Calculated properties

According to rev-vdW-DF2//r2SCAN+rVV10, the ligand transfer F* + Si(CH3)3(NMe2) → NMe2* + SiF(CH3)3, which hands NMe2 to a top Si atom (originally bonded to 3 N and 1 F) on β-Si₃N₄(0001) (θ_F = 6.0 nm⁻², θ_NH = 6.0 nm⁻²) (in-plane supercell area: 1.50 nm2) (remark: not checked against measurements) has an adsorption energy before reaction (negative if bound) of -0.43 eV, an E_rxn, isolated reactants to isolated products of -0.10 eV, an energy of the adsorbed products relative to the separated reactants, before desorption of -0.52 eV and a desorption energy (E_des) of the gas-phase product of 0.42 eV.
At the rev-vdW-DF2//r2SCAN+rVV10 level, the etch step (*O)SiF3 + CF3(g) → *O• + SiF3(CF3)(g) (CF3• breaking the last Si-O back bond, from the Si side; once the site has reacted with 2 HF) on amorphous SiO₂ (4.1 F nm⁻²) (site with one Si atom initially bonded to three F (1.56, 1.57, 1.57 Å) and one O (1.60 Å), 1.45 nm² surface cell) (remark: not checked against measurements; one patch of a glass that a learned potential made; one site of one small amorphous model; the surface is metastable, as it has a lower form) shows an adsorption energy before reaction (negative if bound) of -0.15 eV and a minimum ΔE_rxn over the sites sampled (separated reactants → separated products) of 2.54 eV.
According to rev-vdW-DF2//r2SCAN+rVV10, the reaction C2H4(g) → C2H4* (addition to dangling bonds; one C atom bonds to each site) at the two atoms of one dimer (bare Ge and bare Ge) on 2×1-reconstructed Ge(001), otherwise Cl-terminated (2.56 nm² simulation cell) (remark: not checked against measurements) has an adsorption energy before reaction (negative if bound) of -0.96 eV and a reaction energy from separated reactants to product of -1.32 eV.
According to r2SCAN+rVV10, the reaction PH2C(CH3)3(g) → PH2* + C(CH3)3* (dissociative adsorption) at the two atoms of one dimer (bare Si and bare Si) on otherwise H-covered Si(001)-2×1 (2.36 nm² cell) (remark: not checked against measurements) has an adsorption energy before reaction (negative if bound) of -1.64 eV and a reaction energy from separated reactants to product of -2.79 eV.
At the rev-vdW-DF2//r2SCAN+rVV10 level, the ligand transfer F* + Al(CH3)3 → CH3* + AlF(CH3)2, which hands CH3 to a top Al atom (originally bonded to 3 O and 3 F; already with 1 CH3 in place of as many F) on fluorinated α-Al2O3(0001), with 15.3 F per nm² (1.37 nm² cell) (remark: not checked against measurements) shows an adsorption energy before reaction (negative if bound) of -0.38 eV and a ΔE_rxn (separated reactants → separated products, lowest-energy surface configuration found) of 1.04 eV.
According to rev-vdW-DF2//r2SCAN+rVV10, the reaction N-H* + AlMe3 → N-AlMe2* + CH4 (first ligand exchange) on aminated monoclinic HfO2(001), with 3.8 bridging NH2 and 3.8 bridging OH per nm² (computational cell spanning 1.06 nm^2) (remark: not checked against measurements) has a reactant adsorption energy (negative if bound) of -1.35 eV, an E(separated products) − E(separated reactants) of -1.95 eV, a net energy change from isolated reactants to isolated products at the most favorable site examined of -2.06 eV, an energy of reaction with all products still adsorbed, relative to the isolated reactants of -2.16 eV and a desorption energy E_des of the gaseous product of 0.21 eV.
According to rev-vdW-DF2//r2SCAN+rVV10, the reaction AsH3(g) → AsH2* + H* (dissociative adsorption; AsH2 goes to the Ga adatom and H to the N rest atom) at an adatom and the nearest rest atom (bare Ga and bare N) on clean GaN(0001̄)-(2×2) with Ga adatoms (1.05 nm² simulation cell) (remark: not checked against measurements) has an adsorption energy before reaction (negative if bound) of -0.57 eV and a reaction energy from separated reactants to product of -3.17 eV.
According to RPBE//r2SCAN+rVV10, the reaction BH3 → BH2* + H* (dissociative adsorption) on bare cubic TaN(100), distorted (1.54 nm² simulation cell) (remark: not checked against measurements; its electronic state is in doubt; the ideal slab's distortion is peculiar to this cell) has an adsorption energy before reaction (negative if bound) of -2.11 eV and a product energy referenced to the separated reactants, at the energetically preferred site found of -1.23 eV.